formula  case  functional  remark  metastable (0/+1) CTL above the VBM [eV]
m-HfO$_2$  Nb on the Hf site next to Ba on the Hf site ($\mathrm{Nb_{Hf}}$–$\mathrm{Ba_{Hf}}$)  r²SCAN  the host may rearrange around Ba_Hf–Nb_Hf(+1)  0.52